DFT results

Al [No. 225], vacancy-trapped helium, He in 12-fold Al coordination by RPBE on rescaled r²SCAN geometries (remark: not checked against measurements) => interstitial He–vacancy binding energy without zero-point correction (positive = attractive) 2.48 eV, He–vacancy binding energy (relative to interstitial He, positive for attraction, with r2SCAN ZPE correction) 2.49 eV
Ta2N [P-31m], He trapped at a vacancy of Ta, He next to 3 N by PBEsol on rescaled r²SCAN geometries (remark: not checked against measurements) => interstitial He–vacancy binding energy without zero-point correction (positive = attractive) 3.63 eV, He–vacancy binding energy (relative to interstitial He, positive for attraction, with r2SCAN ZPE correction) 3.64 eV
Co [No. 225], vacancy-trapped helium, FM state, He 12-fold coordinated to Co by PBEsol on rescaled RPBE geometries (remark: not checked against measurements) => interstitial He–vacancy binding energy without zero-point correction (positive = attractive) 2.48 eV, E_bind of the He interstitial to the vacancy (positive if bound, ZPVE calculated with RPBE) 2.50 eV
TiAl₃ [No. 139], V_Al–He complex, most favorable of the nonequivalent Al sites, He surrounded by 4 Ti and 8 Al atoms by RPBE on rescaled r²SCAN geometries (remark: not checked against measurements) => interstitial He–vacancy binding energy without zero-point correction (positive = attractive) 2.47 eV, He–vacancy binding energy (relative to interstitial He, positive for attraction, with r2SCAN ZPE correction) 2.52 eV
RuO₂ [No. 136], V_O–He complex, He with 3 Ru and 1 O neighbors by PBEsol on rescaled r²SCAN geometries (remark: not checked against measurements; run without spin, though r2SCAN would give the crystal moments; it has a very soft mode at the vacancy, so its vibrations are rough) => He–vacancy binding energy (relative to interstitial He, positive for attraction, with r2SCAN ZPE correction) 1.21 eV
HfN [Fm-3m], He trapped at a vacancy of Hf, He next to 6 N by r²SCAN+rVV10 on rescaled r²SCAN geometries (remark: not checked against measurements) => interstitial He–vacancy binding energy without zero-point correction (positive = attractive) 3.67 eV, He–vacancy binding energy (relative to interstitial He, positive for attraction, with r2SCAN ZPE correction) 3.71 eV